Ba2SrF6 (space group Immm, no. 71) by optB88-vdW (remark: doubtful: it includes the strain energy of another functional's geometry) -> formation energy per atom -4.2 eV per atom
Ti3C2Ta (space group P63/mmc) by SevenNet-0 (machine-learned potential) -> formation energy per atom -0.7 eV per atom
Mn3Zn2Al (space group Cmmm, no. 65) by HSE06 -> formation energy per atom -0.1 eV per atom
Ti2TaMo3 (space group P2/m) by LDA -> formation energy per atom -0.1 eV per atom
Co2N (space group Pnnm, no. 58) by r²SCAN -> formation energy per atom 0.2 eV per atom
AlInGa2S4Se2 (space group P1) by PBEsol (remark: doubtful: it relaxed to a cell whose proportions differ from the given one's by over 8%) -> formation energy per atom -0.7 eV per atom
CuGa3Bi2Te2 (space group P-4m2, no. 115) by LDA -> formation energy per atom -0.1 eV per atom
In6AlSb7 (space group R3m, no. 160) by LDA (remark: doubtful: it includes the strain energy of another functional's geometry) -> formation energy per atom -0.1 eV per atom
AgInGe2O6 (space group R3, no. 146) by SCAN+rVV10 (remark: doubtful: it includes the strain energy of another functional's geometry) -> formation energy per atom -1.5 eV per atom
Zn2Ge (space group Fm-3m, no. 225) by MS0 -> formation energy per atom 0.1 eV per atom
HfGe3O8 (space group Cmmm, no. 65) by PBEsol -> formation energy per atom -2.2 eV per atom
MgYPt2 (space group Fm-3m, no. 225) by r²SCAN -> formation energy per atom -1.1 eV per atom
Ti10CdIn (space group C2/m, no. 12) by PBEsol -> formation energy per atom -0.1 eV per atom
VCoSi (space group P-62m) by PBEsol -> formation energy per atom -0.6 eV per atom
Mg5S2Se2Te (space group R3m) by AM05 -> formation energy per atom -1.1 eV per atom
Ba2CaSeO6 (space group Fm-3m, no. 225) by HSE06 -> formation energy per atom -2.2 eV per atom
Ag2CdZrSe2Te2 (space group Fmm2, no. 42) by HSE06 -> formation energy per atom -0.6 eV per atom
Mn2CdHgS3Se (space group Pm, no. 6) by HSE06 (remark: not the ground state) -> formation energy per atom -0.8 eV per atom
AuNCO (space group P21/m, no. 11) by rev-vdW-DF2 -> formation energy per atom -0.2 eV per atom
AgLi4NBr2 (space group R-3m, no. 166) by RPA@r2SCAN -> formation energy per atom -0.8 eV per atom
LuZnGa5 (space group P4/mmm, no. 123) by SevenNet-0 (machine-learned potential) -> formation energy per atom -0.3 eV per atom
Zn4OS3 (space group P-43m, no. 215) by r²SCAN -> formation energy per atom -1.1 eV per atom
ZrNi2Si2 (space group I4/mmm, no. 139) by OFR2 -> formation energy per atom -0.8 eV per atom
Mg2Y2Cu2As3P (space group Cm) by r2SCAN+D3(BJ)-ATM -> formation energy per atom -1.0 eV per atom